{"formula": "near-interfacial V_O in an amorphous Al2O3/InGaZn4O7 bilayer, both layers amorphous", "case": "0.1 Å into the amorphous Al2O3 from interface 1, at a site bonded to 2 Al + 2 Zn", "xc": "HISS", "remark": "one site in one model; a metastable level in HSE06; not converged with the cell's size; the same calculation in HSE06 missed its lab check", "Fermi level above the amorphous InGaZn4O7 VBM at which charge states +1 and 0 have equal formation energy [eV]": 2.85}
{"formula": "near-interfacial V_O in an amorphous HfO2/InGaZn4O7 bilayer, both layers amorphous", "case": "6.7 Å into the amorphous InGaZn4O7 from interface 1, at a site bonded to 2 Ga + 1 Zn", "xc": "TASK", "remark": "one site in one model; one charge is only metastable; not converged with the cell's size; a lower structure may be missing; the same calculation in HSE06 missed its lab check", "Fermi level above the amorphous InGaZn4O7 VBM at which charge states +2 and +1 have equal formation energy [eV]": 3.70}